Formula & Symmetry & System & Method & Remark & ΔHf [eV per atom] & experiment \\
\hline
hexagonal sodium antimonide & - & - & MACE-MPA-0 (machine-learned potential) & - & -0.4 & formation enthalpy = -47.2 kcal/mol (Na3Bi type, 298 K) \\
Be2Ge2AsP3 & Pm & - & PBE & - & -0.2 & - \\
Hf6ZrSnO16 & Amm2 & - & LDA & doubtful: it includes the strain energy of another functional's geometry & -3.7 & - \\
CdI2-type magnesium bromide & - & - & PBEsol+D3(BJ) & - & -1.9 & formation enthalpy = -123.7 kcal/mol (CdI2 type, 298 K) \\
GeSb2STe3 & R3m & sheet, 1L & r2SCAN+rVV10 & - & -0.1 & - \\
Ti2CN & Cmmm & - & LDA & doubtful: it includes the strain energy of another functional's geometry & -1.6 & - \\
In4GaSb5 & Imm2 & - & PBE & doubtful: it includes the strain energy of another functional's geometry & -0.1 & - \\
AgIn & P-6m2 & - & WC & doubtful: it includes the strain energy of another functional's geometry & 0.0 & - \\
Ga2Al2Sb3As & Pm & - & LDA & - & -0.2 & - \\
InGaAlP3 & P3m1 & - & PBE+D3(BJ) & doubtful: it includes the strain energy of another functional's geometry & -0.4 & - \\
AlGa2BP4 & P-42m & - & PET-OMAD-S+D3(BJ) (machine-learned potential) & - & -0.3 & - \\
HfTiS2Se2 & Pm & sheet, 1L & PBE+D3(BJ) & - & -1.3 & - \\